{"compound": "Hf4Mn", "space_group": "I4/m", "method": "DFT (PBEsol)", "volume per atom [Å3/atom]": 19.0}